Computed values

[DFT-r2SCAN] NaPd5Si2 (101) surface (I4/mmm): specific surface energy = 1.00 J m⁻²
[DFT-r2SCAN] CsCaBi (P4/nmm): volumetric mass density = 4.64 g/cm³, decomposition energy (negative if stable) = -117 meV atom⁻¹, cohesive energy of the solid = 2.61 eV atom⁻¹
[HSE06 with independent particles] chalcopyrite zinc silicon arsenide, wavelength: 445: optical absorption coefficient at 445 nm (HSE06 bands) = 10.50 per μm, ion-clamped IPA dielectric constant computed on HSE06 bands = 9.57 [lab value: electronic permittivity 10.308 (in the basal plane)]
[r2SCAN+rVV10] CdGe2O5 (P-1): magnetic moment = 0.00 μB/atom
[DFT-r2SCAN] K2PtAs2 (Cmcm): enthalpy of formation = -0.63 eV atom⁻¹
[r2SCAN+DMFT at 600 K, paramagnetic] Li4Ni5O10 (P-1), double counting: following, bands: r2scan, kelvin: 600: largest persistent on-site moment along one axis in the paramagnetic DMFT solution = 1.81 Bohr magnetons
[DFT-PBEsol] Ti10Sn3Sb3 (10-12) surface (P-62m): specific surface energy = 1.40 J m⁻²
[DFT-r2SCAN] LaV3O9 (P21/m): volumetric mass density = 4.19 g/cm³, decomposition energy (negative if stable) = 9 meV atom⁻¹, cohesive energy of the solid = 6.17 eV atom⁻¹
[DFT-r2SCAN] Hf4TiN4 (I4/m): volume per atom = 12.4 Å3/atom
[DFT-r2SCAN] Nb3Ir (Pm-3n): G-modulus = 111 GPa, Young's modulus = 288 GPa
[G₀W₀@r2SCAN] InGeSe (R-3m), start: r²SCAN: smallest direct quasiparticle gap from G0W0 on top of r2SCAN = 0.88 eV, r2SCAN-based G0W0 direct–fundamental gap difference = 0.00 eV
[DFT-r2SCAN] Hf2InB (P63/mmc): magnetic moment = 0.00 μB/atom
[HSE06+D3] SiSeS (P21/c): enthalpy of formation = -0.62 eV atom⁻¹
[DFT-r2SCAN] NaTiSe2 (R-3m) (remark: the magnetic order is undecided): magnetic moment = 0.00 μB/atom
[DFT-HSE06] yttrium hafnate pyrochlore: computed Eg (direct) = 4.80 eV, computed Eg^SOC = 4.72 eV
[r2SCAN+rVV10] LiCaI3 (P21/m): volumetric mass density = 3.81 g/cm³, decomposition energy (negative if stable) = 17 meV atom⁻¹, cohesive energy of the solid = 3.26 eV atom⁻¹
[DFT-r2SCAN] Fe4Ni (100) surface (I4/m): specific surface energy = 2.49 J m⁻²
[r2SCAN+rVV10] Al2SiTe (I-42d): compression modulus = 60 GPa
[r2SCAN+U+rVV10] Rb6Na2MnW6O24·12H2O (R-3m): volume per atom = 12.2 Å3/atom
[derived from the RPA on the volume (on r2SCAN's orbitals)] KSbS2 (C2/c): RPA mass density = 3.27 g/cm³ [lab value: density 3.26 g/cm³ (monoclinic, X-ray density)]
[r2SCAN+DMFT at 600 K, paramagnetic] GaRuO4 (P21/c): largest DMFT instantaneous on-site magnetic moment (z component) = 2.54 Bohr magnetons, largest persistent on-site moment along one axis in the paramagnetic DMFT solution = 2.17 Bohr magnetons, energy gap from paramagnetic DMFT = 0.0 eV
[DFT-r2SCAN] Ba6Y2In4O15 (P2/c): volume per atom = 17.4 Å3/atom
[r2SCAN+U] gamma-copper(II) pyrovanadate: volumetric mass density = 4.22 g/cm³, decomposition energy (negative if stable) = 6 meV atom⁻¹ [lab value: Cu2V2O7 (β (ziesite), C2/c): density 3.86 g/cm³ (measured specific gravity, synthetic)]
[DFT-r2SCAN] Ca2Co2Rh3B4 (Fmmm) (remark: not an altermagnet): maximum spin polarization of the current over all directions = 0.00 %, maximum altermagnetic spin splitting = 0.00 eV, avg. altermagnetic splitting ΔE_avg = 0.000 eV